compound, symmetry, case, functional, remark, result
Ta2CN, Pmmm, Pmmm order, DFT (PBE), -, atomic volume 11.1 Å³ per atom
monoclinic HfTiV2O8, Pm, -, DFT (PBEsol), -, minimum distance from Hf to its nearest neighbors 1.920 angstrom; largest Hf–ligand distance in the first coordination shell 2.088 angstrom
rhombohedral InGaSeTe, R3m, -, PET-OMAD-S+D3(BJ) (machine-learned potential), -, ΔHf -0.34 eV atom⁻¹
HfSnTe4, -, isolated sheet, DFT (PBEsol), -, density of electronic states g(E) within roughly 0.2 eV on either side of the Fermi level 0.338 states/eV per atom
ZnPbS2, P4/mmm, -, DFT (PBE), -, ΔHf -0.32 eV atom⁻¹
tetragonal YGaP2, P-4m2, -, PET-OMAD-S+D3(BJ) (machine-learned potential), -, ΔHf -0.53 eV atom⁻¹
rhombohedral AlSbSeTe2, R3m, -, r2SCAN+rVV10, doubtful, density of electronic states g(E) within roughly 0.2 eV on either side of the Fermi level 0.018 states/eV per atom
LuAgSe2, P212121, +2.4% uniaxial strain along [100], PET-OMat-S (machine-learned potential), -, strain energy Es 2.158 meV/atom; applied uniaxial stress (σ > 0 for tension) 1.177 GPa